ThCs2Br2Cl4 (C2/m) by r2SCAN+rVV10 shifted to the HSE06 gap => refractive index at long wavelengths 1.75, electronic permittivity 3.07, refractive index at 589 nm 1.78, birefringence at long wavelengths 0.039, birefringence at 589 nm 0.044, Abbe number 38
Cs<sub>2</sub>Mo<sub>7</sub>O<sub>22</sub> (C2/c, No. 15) by DFT (r2SCAN) => bulk over shear modulus 1.44, longitudinal sound speed 3.19 km/s, transverse sound speed 1.92 km/s, mean sound speed 2.12 km/s, Debye temperature 252 K, minimum lattice thermal conductivity 0.62 W/(m K)
AgCrMo<sub>2</sub>O<sub>8</sub> (P-3m1, No. 164) by r2SCAN+U => mean electron effective mass 2.40 electron masses
Cu<sub>2</sub>SnGeAs<sub>4</sub> (I-4, No. 82) by hybrid DFT (HSE06) => calculated band gap 0.00 eV